Simulation summary

HSE06 on r2SCAN geometries gives a Ga atom (neighbours O at 1.84, 1.86 and 1.90 Å; nearest metal Zn at 3.14 Å; 1.94 Å from the defect) with the most spin in its sphere at an O vacancy holding one H (charge 0; as H on metal; the missing O was bonded to 1 In, 1 Ga and 2 Zn; nearest metals Zn at 1.8 Å, Ga at 1.9 Å, Zn at 2.1 Å, In at 2.6 Å and Zn at 3.3 Å) in amorphous In-Ga-Zn oxide (In:Ga:Zn = 4:2:3) (remark: not checked against measurements; a learned potential made the glass; it may ionize in a larger cell; this method's Ga and In couplings were 30 to 70% too small in two measured radicals; the isotropic part lacks core polarization; this form is never the stable one in HSE06) an isotropic component of the ⁶⁹Ga hyperfine coupling tensor of 2465 MHz, a principal value of A(⁶⁹Ga) with the smallest magnitude of 2405 MHz, a gallium-69 principal hyperfine parameter A of intermediate magnitude of 2406 MHz and a ⁶⁹Ga HFC tensor principal value of greatest magnitude of 2585 MHz. LAK on r2SCAN geometries predicts that the metal with the most spin at an O vacancy holding one H (charge 0; with one electron trapped on metals) in amorphous In-Ga-Zn oxide (In:Ga:Zn = 1:4:1) (remark: not checked against measurements; a learned potential made the glass; the isotropic part lacks core polarization; such forms are almost never the stable ones; some sites may ionize in a larger cell; some sites have a separate and much higher structure than the next lower charge's) has an isotropic ⁶⁹Ga hyperfine coupling (mean over the 4 sites where it's bonded to 4 O) of 2749 MHz. r2SCAN predicts that a Ga atom (neighbours O at 1.79, 1.83, 1.89 and 1.89 Å; nearest metal Ga at 3.00 Å; 4.53 Å from the defect) at an O vacancy with one H 2.2 Å away (charge 0; as H on metal; the missing O was bonded to 2 Ga and 1 Zn; the metals nearest to the vacant site are Ga at 1.8 Å, Ga at 2.0 Å, Zn at 2.4 Å, Ga at 3.1 Å and Ga at 3.1 Å) in Ga-Zn-O in the amorphous phase (Ga:Zn at. ratio 5:1) (remark: not checked against measurements; a learned potential made the glass; this method's Ga and In couplings were 30 to 70% too small in two measured radicals; the isotropic part lacks core polarization; this form is never the stable one in HSE06) has an isotropic component of the ⁶⁹Ga hyperfine coupling tensor of 57.8 MHz, a principal value of A(⁶⁹Ga) with the smallest magnitude of 54.0 MHz, a gallium-69 principal hyperfine parameter A of intermediate magnitude of 54.8 MHz and a ⁶⁹Ga HFC tensor principal value of greatest magnitude of 64.7 MHz. r2SCAN gives a Ga atom (neighbours O at 1.83, 1.85, 1.85 and 1.88 Å; nearest metal Ga at 2.82 Å; 5.21 Å from the defect) at an O vacancy holding one H (charge 0; as H on metal; the missing O was bonded to 3 Ga; nearest metals Ga at 1.8 Å, Ga at 2.3 Å, Ga at 2.8 Å, Ga at 3.1 Å and Ga at 3.6 Å) in amorphous Ga2O3 (remark: not checked against measurements; a learned potential made the glass; this method's Ga and In couplings were 30 to 70% too small in two measured radicals; the isotropic part lacks core polarization; this form is never the stable one in HSE06) an isotropic component of the ⁶⁹Ga hyperfine coupling tensor of 48.5 MHz, a principal value of A(⁶⁹Ga) with the smallest magnitude of 45.0 MHz, a gallium-69 principal hyperfine parameter A of intermediate magnitude of 45.4 MHz and a ⁶⁹Ga HFC tensor principal value of greatest magnitude of 55.2 MHz.